Task: estimate the LDA result for Al$_{2}$InP$_{2}$Sb (Cm) (remark: doubtful: it includes the strain energy of another functional's geometry).
Answer: formation energy per atom -0.3 eV/atom

Task: estimate the PBEsol result for Hf4N2AsSb (P-6m2).
Answer: formation energy per atom -1.3 eV/atom

Task: estimate the PBEsol result for TiHfN$_{2}$O (I4mm).
Answer: formation energy per atom -2.2 eV/atom

Q: What does PET-MAD-S 1.6+D3(BJ) (machine-learned potential) give for C2Cl4S2 (P21/c)?
A: The formation energy per atom is -0.1 eV/atom.